Calculated properties

Compound; Symmetry; System; Theory; Remark; Result
HfZrO4; Pc; La on Hf's site next to Y on Zr's site, polar orthorhombic phase, Hf and Zr in alternate (001) planes, charge 0, atom: Y with 7 O at 2.19 to 2.35 Å, part of the defect; HSE06 ΔSCF on r2SCAN geometries; such values missed their lab check, which had only other elements; core-level Y 3d binding-energy shift (relative to Y on Hf's site at charge -1) 0.28 eV
the gas-phase ligand exchange Mo(CH3)3Cl2 + Al(CH3)3 → Mo(CH3)4Cl + Al(CH3)2Cl; -; -; r2SCAN-D4//ωB97X-D3(BJ); "not checked against measurements; a lower saddle may exist"; activation enthalpy at 298 K (from separated reactants, doublet path) -11.3 kJ/mol
α-cristobalite SiO₂(101) slab bearing 4.9 single silanols (≡Si-OH) per square nanometer of surface; -; "band of the O-H stretch of weakly hydrogen-bonded OH bonded to Si (the higher in wavenumber of 2 such; 2 modes per cell) at the reacting site before the step Zr-O-H* + HfCl4 → Zr-O-HfCl3* + HCl (earlier: ZrCl4 binds at O-H and loses Cl as HCl, then H2O replaces the grafted group's Cl with OH, releasing HCl (three times)), A_cell = 1.6 nm²"; r2SCAN+rVV10; not checked against measurements; infrared intensity (per cell, field normal to the surface) 17 km/mol
an extra Ru atom in amorphous Y2O3; -; charge +2, mean over cells; DD-PBE0 on r2SCAN geometries; "not checked against measurements; a learned potential made the glass; may be too low, as a lower state was found; a lower path may be missing"; barrier to migrate 10 Å from its lowest site 3.47 eV